Calculated properties

Within r2SCAN meta-GGA, Ca2LiN3Si (space group P21/c, monoclinic) (at 300 K) is found to have a percentage ratio of third-order to harmonic forces under classical thermal sampling of 14, a percent 4-phonon contribution to τ⁻¹ of heat-carrying phonons of 10 and a percentage of κ_lat carried by phonon coherences of 18.

α-lithium ferrite (at 600 K) was studied in r²SCAN+U, where its percentage ratio of third-order to harmonic forces under classical thermal sampling equals 24, its percent 4-phonon contribution to τ⁻¹ of heat-carrying phonons equals 7 and its percentage of κ_lat carried by phonon coherences equals 15.

Within r²SCAN+rVV10, Ga2MgTe4 (space group I-4, tetragonal) (at 300 K) is found to have a percentage ratio of third-order to harmonic forces under classical thermal sampling of 19, a percent 4-phonon contribution to τ⁻¹ of heat-carrying phonons of 8 and a percentage of κ_lat carried by phonon coherences of 1.

Within r²SCAN+rVV10, KCaBr3 (space group Pnma) (at 300 K) is found to have a percentage ratio of third-order to harmonic forces under classical thermal sampling of 28, a percent 4-phonon contribution to τ⁻¹ of heat-carrying phonons of 25 and a percentage of κ_lat carried by phonon coherences of 35.

CoFeNiO4 (space group Imma, orthorhombic) (at 300 K) was studied in r²SCAN+U, where its percentage ratio of third-order to harmonic forces under classical thermal sampling equals 16, its percent 4-phonon contribution to τ⁻¹ of heat-carrying phonons equals 2 and its percentage of κ_lat carried by phonon coherences equals 1.

barium thioaluminate (space group I422, tetragonal) (at 300 K) was studied in r²SCAN+rVV10, where its percentage ratio of third-order to harmonic forces under classical thermal sampling equals 17, its percent 4-phonon contribution to τ⁻¹ of heat-carrying phonons equals 7 and its percentage of κ_lat carried by phonon coherences equals 2.

Within r2SCAN meta-GGA, BiGeO6Sb (space group P312, trigonal) (at 300 K) is found to have a percentage ratio of third-order to harmonic forces under classical thermal sampling of 14, a percent 4-phonon contribution to τ⁻¹ of heat-carrying phonons of 9 and a percentage of κ_lat carried by phonon coherences of 4.

Within r²SCAN+rVV10, Ca4P2Te (space group Fd-3m) (at 600 K) is found to have a percentage ratio of third-order to harmonic forces under classical thermal sampling of 29, a percent 4-phonon contribution to τ⁻¹ of heat-carrying phonons of 9 and a percentage of κ_lat carried by phonon coherences of 19.

Within r2SCAN meta-GGA, CuZnF4 (space group C2/c) (at 300 K) is found to have a percentage ratio of third-order to harmonic forces under classical thermal sampling of 21, a percent 4-phonon contribution to τ⁻¹ of heat-carrying phonons of 15 and a percentage of κ_lat carried by phonon coherences of 18.

strontium yttrium oxide (space group Fd-3m, cubic) (at 600 K) was studied in r2SCAN meta-GGA, where its percentage ratio of third-order to harmonic forces under classical thermal sampling equals 22, its percent 4-phonon contribution to τ⁻¹ of heat-carrying phonons equals 6 and its percentage of κ_lat carried by phonon coherences equals 9.

Within r2SCAN meta-GGA, calcite-type scandium borate (at 300 K) is found to have a percentage ratio of third-order to harmonic forces under classical thermal sampling of 14, a percent 4-phonon contribution to τ⁻¹ of heat-carrying phonons of 5 and a percentage of κ_lat carried by phonon coherences of 2.

Al2N3Y (space group Cmc21, orthorhombic) (at 300 K) was studied in r2SCAN meta-GGA, where its percentage ratio of third-order to harmonic forces under classical thermal sampling equals 13, its percent 4-phonon contribution to τ⁻¹ of heat-carrying phonons equals 4 and its percentage of κ_lat carried by phonon coherences equals 1.